DFT results

When a (010)-oriented surface of ordered Zr0.5Ti1.5N in Amm2, orthorhombic (slab thickness = 6.9 Å) is calculated with DFT (PBEsol), the WF is 3.62 eV. We ran r2SCAN meta-GGA on a (010)-oriented surface of Ti2CaN3 in Immm, orthorhombic (slab thickness = 10.3 Å) and found that its WF is 2.78 eV. We ran SG4 on the (001) surface of WRh2 in I41/amd (11.5 Å film) and found that its WF is 4.90 eV. We ran DFT (PBEsol) on a (110)-oriented surface of AuMoZr2 in P4/mmm, tetragonal (slab thickness = 9.6 Å) and found that its WF is 4.23 eV. When the (11-20) surface of Hf3NbAl2C2 in P3m1 (4.8 Å film) is calculated with DFT (PBEsol), the WF is 3.72 eV. When a (010)-oriented surface of Zn2Ir3Y3Mg in Amm2, orthorhombic (slab thickness = 12.2 Å) is calculated with HSE12s, the WF is 2.96 eV. We ran DFT-LDA on the (010) surface of LiAuP2 in C2/m (11.3 Å film) and found that its WF is 4.90 eV. When a (001) film of Ba4InO (about 9 Å thick (on the ordered crystal's own axes), with Pb for the outermost Ba) is calculated with DFT (PBEsol), the WF is 2.38 eV. When the (10-10) surface of AuPd2InSn2 in P-3m1 (11.9 Å film) is calculated with DFT (PBEsol), the WF is 4.39 eV. When the (110) surface of AgSnBi in I4mm (11.9 Å film) is calculated with HSE06 hybrid DFT, the WF is 4.10 eV. When a (100)-oriented surface of HfFeMnSi2 in I-4m2, tetragonal (slab thickness = 7.4 Å) is calculated with DFT-LDA, the WF is 4.77 eV. When a (110)-oriented surface of In3Ag8 in C2/m, monoclinic (slab thickness = 11.2 Å) is calculated with BEEF-vdW, the WF is 4.25 eV.